Computed values

hexagonal rubidium hexafluoromanganate(IV), no spin by WC -> theoretical band gap Eg 0.0 eV
AgSc₂AsSe₂ (space group I4̄m2, tetragonal), on the lattice of AgIn2AsSe2 by MS0 -> theoretical band gap Eg 1.2 eV
MnPtNi2 (space group P4/mmm), on the lattice of MnPtPd2 by HSE06 -> theoretical band gap Eg 0.0 eV
ZnSnGePAs (space group P1, triclinic), -2% biaxial strain in the (001) plane by HSE06 -> theoretical band gap Eg 0.2 eV
Nb₃TaVN₅ (space group Cm, monoclinic), +2% biaxial strain in the (001) plane by r2SCAN -> theoretical band gap Eg 0.0 eV
Al₅N₂P₂As (space group I4̄m2, tetragonal) by HSE06 (remark: doubtful) -> theoretical band gap Eg 0.4 eV
Mn5In (space group Cmmm), -1% uniaxial strain along [010] by PBEsol -> theoretical band gap Eg 0.0 eV
SrCuSn (space group P6₃/mmc, hexagonal) by PBEsol -> theoretical band gap Eg 0.0 eV